Task: estimate the r²SCAN result for Cs2GaO2 [Ibam] (remark: the magnetic order is undecided).
Answer: largest atomic moment 0.01 μB, magnetisation 0.01 T and size of the spin polarisation at Fermi level 1 %

Task: estimate the r²SCAN result for ScMn [P4/mmm] (remark: the magnetic order is undecided).
Answer: largest atomic moment 3.96 μB, magnetisation 0.00 T, size of the spin polarisation at Fermi level 0.00 % and lead of parallel spins over the best other order -3 meV per magnetic atom

Task: estimate the r2SCAN+U result for MnNd2BaO5 [I4/mcm, no. 140] (remark: 4f moments left out).
Answer: largest atomic moment 3.87 μB, magnetisation 0.00 T and lead of parallel spins over the best other order -14 meV per magnetic atom

Task: estimate the r²SCAN result for Mg7Sc3N2 [R-3m, no. 166].
Answer: largest atomic moment 0.27 μB, magnetisation 0.00 T, size of the spin polarisation at Fermi level 0.00 % and lead of parallel spins over the best other order -27 meV per magnetic atom

Q: What does r2SCAN+U give for manganese(II) orthogermanate [Fd-3m, no. 227]?
A: The largest atomic moment is 4.22 μB, the magnetisation is 0.00 T and the lead of parallel spins over the best other order is -56 meV per magnetic atom.

Q: What does r²SCAN give for Al2Mo2GeSi [P4mm, no. 99] (remark: the magnetic order is undecided)?
A: The largest atomic moment is 0.32 μB, the magnetisation is 0.12 T, the size of the spin polarisation at Fermi level is 15 % and the lead of parallel spins over the best other order is 6.1 meV per magnetic atom.

Task: estimate the r²SCAN result for Mn5NiN5 [P4/nmm, no. 129] (remark: the magnetic order is undecided).
Answer: largest atomic moment 3.38 μB, magnetisation 0.00 T, size of the spin polarisation at Fermi level 0.00 % and lead of parallel spins over the best other order -83 meV per magnetic atom

Q: What does r²SCAN give for NaCa3Ni4H12 [Im-3m] (remark: the magnetic order is undecided)?
A: The largest atomic moment is 0.13 μB, the magnetisation is 0.00 T, the size of the spin polarisation at Fermi level is 0.00 % and the lead of parallel spins over the best other order is 0.0 meV per magnetic atom.

Q: What does r²SCAN give for Ir6Sr4O19 [I23, no. 197]?
A: The largest atomic moment is 0.51 μB, the magnetisation is 0.00 T, the size of the spin polarisation at Fermi level is 0.00 % and the lead of parallel spins over the best other order is -19 meV per magnetic atom.

Task: estimate the r²SCAN result for TiCrN2 [R-3m, no. 166].
Answer: largest atomic moment 2.23 μB, magnetisation 0.65 T, size of the spin polarisation at Fermi level 81 % and lead of parallel spins over the best other order 132 meV per magnetic atom

Q: What does r2SCAN+U give for FeLaF6 [R-3, no. 148]?
A: The largest atomic moment is 4.08 μB, the magnetisation is 0.00 T and the lead of parallel spins over the best other order is -2 meV per magnetic atom.

Q: What does r²SCAN give for Gd3Au5O12 [C2/c] (remark: the magnetic order is undecided)?
A: The largest atomic moment is 6.86 μB, the magnetisation is 0.00 T and the lead of parallel spins over the best other order is -1 meV per magnetic atom.

Task: estimate the r²SCAN result for PtNi2 [Immm, no. 71].
Answer: largest atomic moment 0.90 μB, magnetisation 0.64 T, size of the spin polarisation at Fermi level 74 % and lead of parallel spins over the best other order 69 meV per magnetic atom

Q: What does HSE06 give for Gd2PbS4 [I-42d, no. 122]?
A: The largest atomic moment is 7.00 μB, the magnetisation is 0.00 T and the lead of parallel spins over the best other order is -1 meV per magnetic atom.

Task: estimate the r²SCAN result for TiRu2O6 [P21212].
Answer: largest atomic moment 0.93 μB, magnetisation 0.00 T and lead of parallel spins over the best other order -82 meV per magnetic atom

Task: estimate the r²SCAN result for Co4MnY [P-6m2, no. 187].
Answer: largest atomic moment 3.27 μB, magnetisation 1.30 T, size of the spin polarisation at Fermi level 50 % and lead of parallel spins over the best other order 109 meV per magnetic atom